Computed values

Within DFT-r2SCAN, an O atom (bonded to 1 In, 2 Ga and 1 Zn; 2.73 Å from the defect) at an O vacancy holding two H (charge 0; as two H on metals; the missing O was bonded to 2 In, 1 Ga and 1 Zn; nearest metals Ga at 1.7 Å, Zn at 2.0 Å, In at 2.2 Å, In at 2.6 Å and Zn at 3.3 Å) in amorphous InGaZnO4 generated with a cooling rate of 3 K/ps (remark: not checked against measurements; a learned potential made the glass; with the core hole its sign may differ) is found to have an O 1s binding energy shift in the initial-state approximation, relative to the O mean in the pristine film of 0.18 eV and an O 1s binding energy shift without final-state effects, relative to the same atom in the absence of the defect of -0.46 eV.